Simulation summary

- Li2CuBiS4 (space group I-42m): r2SCAN+SOC (remark: doubtful: the cell and its end members may not have kept one structure) formation energy referenced to the I-42m phases of Cu3BiS4 and Li3BiS4 11.92 meV per atom
- LiCu2BiS4 (space group I-42m): LDA (remark: doubtful: it includes the strain energy of another functional's geometry) formation energy referenced to the I-42m phases of Cu3BiS4 and Li3BiS4 7.340 meV per atom